[HSE06] hP12-WB2 (No. 194), gold substitutional on tungsten (AuW), sublattice concentration 1/16: substitution energy E_sub = 4.07 eV